DFT results

Within r2SCAN+rVV10, Cu2SnBr6 (space group R-3) is found to have a shear modulus of 11 GPa and an E of 27 GPa.